DFT results

A-type La<sub>2</sub>O<sub>3</sub>, carbon-for-oxygen substitution, net spin 1 μB at charge +1 and 2 μB at charge 0, in a metastable form at charge 0 by DD-r²SCAN (remark: one charge is never the lowest (negative U)) → configuration coordinate displacement ΔQ for the +1/0 transition 4.46 amu^½ Å, maximum atomic displacement between charge states +1 and 0 0.34 angstrom
PdSi [Pnma] by PBEsol + non-self-consistent spin-orbit coupling on rescaled r²SCAN geometries → bulk N(E<sub>F</sub>) 0.261 states/(eV atom)
cubic BAs, hydrogen interstitial defect, charge +1, Cs symmetry, local vibrational mode: the 2nd highest of 3 by r2SCAN (remark: less sure, as it changed much with one k-point) → KE(defect H)/KE(mode) 0.64, mode KE fraction on one B (1.26 Å from defect H) 0.30, squared amplitude of the normalised mass-weighted eigenvector on one As atom at a distance of 1.60 Å from the defect H 0.03, tilt of the defect H atom's oscillation direction away from ⟨111⟩ 9 degrees
amorphous In-Ga-Zn oxide (In:Ga:Zn = 4:1:1), O atom (bonded to 2 In and 1 Zn; 3.60 Å from the defect) at interstitial H (charge -1; as a hydroxyl; nearest metals In at 2.5 Å, In at 2.5 Å, Zn at 2.5 Å, In at 2.8 Å and In at 3.0 Å) by HSE06 on r²SCAN geometries (remark: such values missed their lab check; a learned potential made the glass; metals trap two of the electrons, and in HSE06 such forms are almost never as stable as charge +1; includes a lasting rearrangement of the glass; the sign means little, as η is near 1) → ¹⁷O QCC (C_Q) -5.85 MHz
Si(OH)<sub>3</sub>-OH + OH⁻ in water (Si-O bond cleavage), 2 further explicit waters, etchant at 1 mol/L, associative path by LC-ωPBE-D3(BJ)/SMD//B3LYP-D4 (remark: this method missed its lab check) → Gibbs free energy of activation ΔG‡ at 25 °C for the greatest climb from the reactants or any previously reached minimum 46.8 kJ mol⁻¹, log10 of the reaction rate per bond in 1/s from the Eyring equation at 25 °C with 1 M etchant 4.6
ordered ZnSe<sub>0.25</sub>S<sub>0.75</sub> [P-43m], platinum-for-zinc substitution, an ordered alloy by r2SCAN → net atomic charge of Pt from Bader analysis, defect charge state 0 0.25 e, net atomic charge of Pt from Bader analysis, defect charge state -1 0.01 e, net atomic charge of Pt from Bader analysis, defect charge state -2 -0.24 e
Cu/1T-ZrS<sub>2</sub> monolayer (single adatom) by transition-state theory on HSE06//r²SCAN+rVV10 with r²SCAN+rVV10's prefactor (remark: the same calculation in r2SCAN+rVV10 missed its lab check on barriers; the program warned about an electronic state; may depend on the cell and k-mesh) → hopping rate per path in the easiest direction at 25 °C 160000 s⁻¹, hopping rate per path in the easiest direction at 100 °C 4.9e+06 s⁻¹, hopping rate per path in the easiest direction at 250 °C 2.3e+08 s⁻¹, hopping rate per path in the easiest direction at 400 °C 2e+09 s⁻¹
free-standing (-111) slab of monoclinic (P21/c) Hf<sub>0.5</sub>Zr<sub>0.5</sub>O<sub>2</sub> with 6 cation layers, Hf and Zr in alternate planes, bare, doped with 1 Zn for Hf and 1 O vacancy per 44 Å² cell, dopants in the middle layers by one-shot HSE06 on r²SCAN+rVV10 orbitals and geometries (remark: not checked against measurements) → Zn incorporation energy (source: wurtzite ZnO, sink: monoclinic HfO<sub>2</sub>) 2.048 eV per Zn
H at the Σ3 (112) coherent twin (symmetric tilt about [1-10]) in bcc W, interstitial, 2.71 solute atoms per nm² by r2SCAN → smallest distance between an hydrogen atom and any tungsten atom 1.96 angstrom, H solute Bader net charge -0.49 e, segregation-induced normal expansion of the grain boundary, relative to the undecorated boundary 0.03 angstrom
Ge at the Σ7 (321)[-111] symmetric tilt grain boundary in bcc Mo, substituting on the most open Mo site, one solute atom per 0.93 nm² by r2SCAN (remark: this method missed its lab check) → energy change on moving the solute from a substitutional site in bulk Mo to the segregation site -0.27 eV
wurtzite AlN [P63mc], Li on Al's site next to Ti on Al's site, charge +1, spin 1, about C1 symmetry, nucleus: N with 3 Al at 1.89 to 1.90 Å and 1 Li at 2.28 Å, 3.45 Å from the atom with the most spin by HSE06 (remark: the ground state is unsure) → isotropic hyperfine parameter A<sub>iso</sub> of ¹⁴N 10.2 MHz, ¹⁴N dipolar HFCC A<sub>dip</sub> (A∥ = A<sub>iso</sub> + 2A_dip) 17.1 MHz, quadrupolar coupling constant C<sub>Q</sub> for nitrogen-14 5.43 MHz, EFG asymmetry parameter η 0.02, local spin population from Voronoi analysis 0.733 electrons, l = 0 projected spin population in the atom's PAW sphere 0.017 electrons
clean NiSi(010) (Pnma setting, b the shortest axis), surface Ni atom (bonded to 5 Si, and to I and Ti of the adsorbate; level with the adsorbate-free surface's top heavy atom) beside intact adsorbed TiI4, coverage 0.89 per nm² by r²SCAN on r²SCAN+rVV10 geometries (remark: the thin slab distorts; the surface is metastable, as it has a lower form; partly dissociated, with a bond stretched by over 18%; at best metastable, as a reacted form is lower) → ground-state Bader charge of Ni -0.19 e, Ni Bader charge (core-hole state, incl. hole charge) 0.14 e
monoclinic ZrO<sub>2</sub> [P2<sub>1</sub>/c], palladium-for-zirconium substitution, charge +2, spin 1, about C1 symmetry, nucleus: O with 3 Zr at 2.06 to 2.14 Å, 4.75 Å from the atom with the most spin by HSE06 (remark: a lower, rearranged state exists) → ¹⁷O Fermi contact term -4.44 MHz, ¹⁷O anisotropic HFCC A<sub>aniso</sub> (A∥ = A<sub>iso</sub> + 2A_aniso) -5.50 MHz, local spin population from Voronoi analysis 0.064 electrons, l = 0 projected spin population in the atom's PAW sphere 0.002 electrons, p-orbital spin population in the atom's PAW sphere 0.057 electrons
single Au atom adsorbed at a close-packed step of Ni(100) by transition-state theory on r²SCAN+rVV10 with RPBE's prefactor (remark: this method missed its lab check on barriers; the prefactor is assumed, and may be tenfold off) → per-path rate constant for interlayer exchange down the step at 25 °C 2.7e-06 s⁻¹, per-path rate constant for interlayer exchange down the step at 100 °C 0.010 s⁻¹, per-path rate constant for interlayer exchange down the step at 250 °C 120 s⁻¹, per-path rate constant for interlayer exchange down the step at 400 °C 22000 s⁻¹
(10-14) MnCl<sub>2</sub>, reaction Mn(HCOO)2* → Mn vacancy + Mn(HCOO)2(g) at a top Mn atom (originally bonded to 5 Cl), 1.58 nm² cell by HSE06-D3(BJ)//r²SCAN+rVV10 (remark: not checked against measurements) → desorption energy of the volatile etch product 2.98 eV
SiI<sub>2</sub>N(CH<sub>3</sub>)<sub>2</sub>* on Si-terminated ZrSi<sub>2</sub>(021) (c < a < b) by optB88-vdW//rev-vdW-DF2 (remark: the same calculation in rev-vdW-DF2 missed its lab check; some starts fell apart, so it may be short-lived) → formation energy w.r.t. CH<sub>4</sub>(g), NH<sub>3</sub>(g), SiH<sub>4</sub>(g), HI(g) and H<sub>2</sub>(g) -1.62 eV